DFT results

crystal & space group & case & theory & remark & result \\
\hline
alpha-quartz silicon dioxide & - & vacancy–Zr complex (V_{O}–Zr_{Si}) & PBE0 & - & binding energy E_b for Zr_{Si} (q = 0) + V_{O} (q = 0) -> (Zr_{Si}–V_{O}) (q = 0) (> 0 is attractive) 0.06 eV; binding energy E_b for Zr_{Si} (q = -1) + V_{O} (q = 0) -> (Zr_{Si}–V_{O}) (q = -1) (> 0 is attractive) 0.80 eV \\
Ga5As3S3 & Pmm2, #25 & excess electron self-trapped as a small polaron & DFT (r2SCAN) & no self-trapped carrier was found & polaron binding energy 0.00 eV \\
ordered Hf0.75Zr0.25O2 & P1, #1 & F-on-O substitution, Wyckoff position 1a at (0.34, 0.64, 0.6), chemical potentials most favourable to the defect & r2SCAN with HSE06 band edges & - & defect formation energy at mid-gap -1.39 eV \\
BaMn3(P2O7)2 & P21/c & (010) surface, ending in O (out of MnO3) over PO, O, MnO2 (out of MnO3) and O & r2SCAN+U & - & m_loc of the uppermost Mn sites 4.11 μ_B \\